Gd2Mn2C3 (space group C2/m) was studied in r2SCAN meta-GGA, where its bulk modulus equals 132 GPa. TaNb3V4O20 (space group Pm) was studied in r2SCAN meta-GGA, where its net magnetic moment equals 0.00 μB/atom. Within r2SCAN meta-GGA, the Mn2Co (131) surface (space group Cmcm) is found to have a work function of 4.68 eV. Within Boltzmann equation in r2SCAN, with Mg's mass set to 112.4, MgTe (space group F-43m) (temperature: 300, mass of: Mg, mass: 112.4) is found to have a share of the lattice thermal conductivity that is tunnelling between modes at 300 K by the Boltzmann equation in r2SCAN, with one element's mass changed of 0.85 %, a share of the heat-carrying phonons' scattering that is by four-phonon collisions at 300 K by the Boltzmann equation in r2SCAN, with one element's mass changed of 16.6 %, a free path beyond which half of the heat is carried at 300 K by the Boltzmann equation in r2SCAN, with one element's mass changed of 104.5 nm, a lattice thermal conductivity along a at 300 K by the Boltzmann equation in r2SCAN, with one element's mass changed of 9.21 W/(m K), a lattice thermal conductivity along b at 300 K by the Boltzmann equation in r2SCAN, with one element's mass changed of 9.21 W/(m K) and a lattice thermal conductivity along c at 300 K by the Boltzmann equation in r2SCAN, with one element's mass changed of 9.21 W/(m K). The (110) surface of Rb2HfS4 (space group Pbca) was studied in r2SCAN+rVV10, where its surface energy equals 0.47 J/m2. the ZnSnAsP (110) surface (space group Cc) was studied in r2SCAN+rVV10 (remark: may be polar), where its surface energy equals 0.99 J/m2. Within r2SCAN+U+rVV10, Gd2W4O15 (space group P2_1/c) (remark: the magnetic order is undecided) is found to have a largest atomic moment of 6.86 μB, a magnetisation of 0.00 T and a lead of parallel spins over the best other order of 0.0 meV per magnetic atom. Hf6NiSb2 (space group P-62m) was studied in the Boltzmann equation for a metal (on r2SCAN's electron-phonon coupling, with PBEsol's spin-orbit correction), where its mean free path of electrons at 300 K in r2SCAN, with any correction for spin-orbit coupling equals 4.2 nm, its phonon-limited resistivity at 300 K equals 46.20 μΩ cm, its resistivity at 300 K of a square wire 8 nm wide in r2SCAN, with any correction for spin-orbit coupling equals 20.3 μΩ cm, its Drude lifetime of the electrons at 300 K in r2SCAN, with any correction for spin-orbit coupling equals 9.9 fs, its ratio of the highest to the lowest resistivity by direction in r2SCAN, with any correction for spin-orbit coupling equals 13.29 and its phonon-limited resistivity at 300 K along the best direction in r2SCAN, with any correction for spin-orbit coupling equals 17.72 μΩ cm. Within r2SCAN+rVV10, KIn2Se2 (space group R-3m) (without spin polarization) is found to have a density of 5.12 g/cm³, a cohesive energy of 3.19 eV/atom and a states at Fermi level of 0.19 per eV per atom. the Ag4(SeO4)Te (110) surface (space group P2_13) was studied in r2SCAN meta-GGA (remark: perhaps lowered by a distortion), where its surface energy equals 0.47 J/m2. TiVMoSe4 (space group Cm) was studied in r2SCAN meta-GGA, where its bulk modulus equals 83 GPa. Na2HgSiO4 (space group I-42m) was studied in r2SCAN meta-GGA, where its density equals 5.09 g/cm³, its energy above competing phases equals 61 meV/atom and its cohesive energy equals 4.29 eV/atom.